formula	case	functional	remark	result
amorphous mixed oxide of indium, gallium and zinc in the atomic proportions 3:1:1	In atom (bonded to 5 O; 3.96 Å from the defect) at an O vacancy holding one H (charge +1; as H on metal; the missing O was bonded to 2 In and 1 Ga; nearest metals Ga at 1.6 Å, In at 2.2 Å, In at 2.6 Å, In at 3.2 Å and In at 3.6 Å)	DFT (r2SCAN)	not checked against measurements; a learned potential made the glass; without the cell's charged background, about 0.2 eV higher per unit of positive charge; with the core hole its sign may differ	In 1s binding energy shift without final-state effects, relative to the In average in the defect-free film 0.06 eV; In 1s BE shift (initial state only, same atom, defective minus pristine) 0.24 eV
RuO4 adsorbed on a-Si2N2O (1.7 NH2 nm⁻², 3.4 OH nm⁻², 3.4 NH nm⁻²)	undissociated, 0.85 molecules/nm²	rev-vdW-DF2//r²SCAN+rVV10	not checked against measurements; the gap nearly closes, so it's sensitive to the cell and method; one small patch, and a learned potential made the glass; the surface is metastable, as it has a lower form; at best metastable, as a reacted form is lower in r2SCAN+rVV10	Ead (negative values indicate attraction to the surface) -0.41 eV